Computed values

Compound  Space group  Theory  Remark  Result
2H-SiC  P63mc  PBE+D3  doubtful: it includes the strain energy of another functional's geometry  energy relative to the Cm structure -854.2 meV/atom
PtPdTe2Se2  Pm  GGA-PBEsol  -  energy of formation -0.38 eV per atom